Computed values

DFT-PBEsol predicts that Mg2PbS3 (magnesium lead sulfide) (space group P-3m1) has a volume of 20.1 Å³/atom. PET-OMat-S (machine-learned potential) gives RbKGe2H6 (space group Pm) a volume of 18.7 Å³/atom. DFT-r2SCAN gives WV2C (tungsten vanadium carbide) (space group Cmcm) (under uniaxial strain of +3% in the [100] direction) a volume of 11.4 Å³/atom. DFT-PBEsol gives Cd4ZnS4Te (space group Imm2) a volume of 25.3 Å³/atom.